DFT results

Compound & Space group & System & Theory & Remark & Result \\
\hline
Ta2Pd & Fmmm & - & r²SCAN & - & DOS near EF (about ±0.2 eV) 0.739 states/eV per atom; ⟨vF⟩ 4.661 10⁵ m/s; direction-averaged Drude plasma frequency 5.782 eV; direction-averaged ρλ 8.405 10⁻¹⁶ Ω m²; energy relative to the P4/nmm phase 35.85 meV atom⁻¹ \\
SrLa₃Al₈ & P3m1, No. 156 & - & PET-MAD-S 1.6 (machine-learned potential) & - & min. optical phonon freq. at Γ (imag. as negative) 74.33 cm-1 \\
HfTiPd₂W₂ & Imm2, No. 44 & uniaxial [010] strain of +2.25% & mBEEF & - & mean atomic volume 16.8 Å³/atom \\
Zn₃TeS₂ & I2₁2₁2₁, No. 24 & biaxially strained by +2% in the (001) plane & GGA-PBEsol & - & min. optical phonon freq. at Γ (imag. as negative) 47.17 cm-1 \\
MnSiO₃ & R-3, No. 148 & +1.6% biaxial strain in (0001), no Poisson relaxation & HSE & - & computed lowest direct band-gap energy E_dir 5.247 eV; maximum site-projected spin moment 4.348 μ_B; E_strained − E_unstrained 8.299 meV atom⁻¹; mean in-plane stress σ∥ (positive = tensile) 8.531 GPa \\
MnAs₂ & Pnnm, No. 58 & - & HSE & doubtful & formation energy -0.18 eV/atom \\
TiO₂-II & Pbcn, No. 60 & sheared by +5.4% between the [001] and [100] axes & r²SCAN & - & E_strained − E_unstrained 12.20 meV atom⁻¹; σ_shear 7.050 GPa \\
Cd₅S₄Se & Cm, No. 8 & - & vdW-DF3-opt2 & - & computed lowest direct band-gap energy E_dir 0.707 eV \\
Pd7Tl & I4/mmm & - & HSE & - & bulk modulus 158 GPa \\
InS & Pnnm, No. 58 & biaxially strained by -0.5% in the (001) plane & r²SCAN & - & E_strained − E_unstrained 0.348 meV atom⁻¹; mean in-plane stress σ∥ (positive = tensile) -0.457 GPa \\
Pb₂CdS₃ & Cmcm, No. 63 & - & PET-MAD-S 1.6 (machine-learned potential) & without LO-TO splitting & top zone-centre optical mode 262 cm-1 \\
BaCaCuGa & R3m, No. 160 & - & GGA-PBEsol & - & computed energy band gap 0.00 eV \\
Mg₂Sc₂MoWO₈ & C2/m, No. 12 & - & optB86b-vdW & not the ground state; doubtful: the run may have ended in a false, metastable or unconverged electronic or spin state & total magnetic moment per atom 0.01 μB/atom \\
ZrRuS & F-43m, No. 216 & - & HSE & - & formation energy -0.81 eV/atom \\
MoAlO₄ & Cmmm, No. 65 & - & HSEsol & - & computed energy band gap 0.00 eV \\
La₄ZnIn & P4/mmm, No. 123 & - & PET-MAD-S 1.6 (machine-learned potential) & - & mean atomic volume 31.2 Å³/atom \\